r2SCAN, on the structure from r2SCAN, of the electrons alone, at long wavelengths gives InAlF4 in I4/mcm a r2SCAN refractive index of 1.786 and a r2SCAN birefringence of 0.225.
r2SCAN, on the structure from r2SCANh, of the electrons alone, at long wavelengths gives PbCdP₂Se₆ in P2₁, no. 4 a r2SCAN refractive index of 2.762 and a r2SCAN birefringence of 0.285.
r2SCAN, on the structure from HSE06, of the electrons alone, at long wavelengths predicts that perite PbBiO₂Cl has a r2SCAN refractive index of 2.263 and a r2SCAN birefringence of 0.127.
r2SCAN, on the structure from HSE06, of the electrons alone, at long wavelengths predicts that BaThP₂ in R3̄m, no. 166 has a r2SCAN refractive index of 3.368 and a r2SCAN birefringence of 0.276.
r2SCAN, on the structure from r2SCAN+rVV10, of the electrons alone, at long wavelengths gives ordered K₀.₅Li₀.₅BeF₃ in I4₁/a, no. 88 a r2SCAN refractive index of 1.334 and a r2SCAN birefringence of 0.004.
r2SCAN, on the structure from HSE06, of the electrons alone, at long wavelengths gives LiBiNb₂O₇ in Aem2, no. 39 a r2SCAN refractive index of 2.120 and a r2SCAN birefringence of 0.309.
r2SCAN, on the structure from r2SCAN+rVV10, of the electrons alone, at long wavelengths predicts that elpasolite Cs2LiYCl6 in Fm-3m has a r2SCAN refractive index of 1.693 and a r2SCAN birefringence of 0.000. Measurements on it find a refractive index of 1.81 (at 305 nm).